Simulation summary

tetragonal Ba₂ZrO₃F₂ [P4/nmm]; r2SCAN; net magnetic moment μ 0.00 Bohr magnetons per atom
orthorhombic La₂CoSn₄ [Amm2]; r2SCAN; maximum on-site magnetic moment 1.32 μ_B; J_s 0.00 T; magnitude of the spin polarisation P at the Fermi energy 0.0 %; energy of the lowest non-ferromagnetic order relative to the ferromagnetic state -23 meV per magnetic atom
NaO2 [Pnnm]; r2SCAN; mass density 2.31 g/cc; formation energy with respect to competing phases -45 meV per atom; atomization energy per atom 3.11 eV per atom; vs experiment: density = 2.25 g/cm³ (marcasite type (III), below -77 C)
cubic Pd₃Cu₃Al₂ [Pn-3m]; r2SCAN; volume 13.3 Å³/atom
Mn4Si [R-3m]; r2SCAN; computed electronic band gap 0.00 eV
triclinic (AsClF₂)(AsCl₂F) [P1]; r2SCAN; volume 26.1 Å³/atom
triclinic RbInSn₂Se₆ [P1]; HSE06; computed smallest direct gap 2.09 eV
tetragonal vanadium(IV) fluoride [I4/mmm]; r2SCAN+U+rVV10; maximum on-site magnetic moment 0.76 μ_B; J_s 0.00 T; energy of the lowest non-ferromagnetic order relative to the ferromagnetic state -31 meV per magnetic atom
tetragonal CsCoO₂ [I-42d]; a study of an altermagnet's splitting in HSE06 (with r2SCAN+rVV10's k-mesh correction) (remark: from a coarse k-mesh); average altermagnetic spin splitting (HSE06) 0.013 eV
orthorhombic CsAlGeSi₄ [Ama2]; r2SCAN; net magnetic moment μ 0.00 Bohr magnetons per atom
monoclinic potassium tetrafluoromanganate(III) [P2₁/c]; PBE; volume 15.5 Å³/atom
FeNiB [Fmmm]; r2SCAN; volume 8.9 Å³/atom